First-principles data

* bare, distorted (100) surface of cubic TaN, surface Ta atom (bonded to H and 5 N; 0.5 Å below the adsorbate-free surface's top heavy atom) beside reacted HF (split into F (on Ta) and H (on Ta)), θ = 0.65 nm⁻²: RPBE ΔSCF on r2SCAN+rVV10 geometries (remark: its lab check passed, but had no case like this; the thin slab distorts; the surface is metastable, as it has a lower form; the slab is probably too thin, so it may be 0.4 eV off; its calibration, in a metal, may not carry over; other products may be lower) core-level Ta 4f7/2 binding energy (from the Fermi level, calibrated to one measured line) 23.60 eV